Simulation summary

When the reaction AlMe3 → AlMe2* + Me* (dissociative adsorption) on bare InP(110) (1.47 nm² cell) is calculated with r2SCAN+rVV10, the d(Al–P) at the TS (bond formed) is 2.34 Å, the d(C–In) at the TS (bond formed) is 2.22 Å, the TS bond length of the Al–C bond that is cleaved is 2.79 Å and the minimum possible magnitude of the imaginary frequency at the saddle point is 59 1/cm.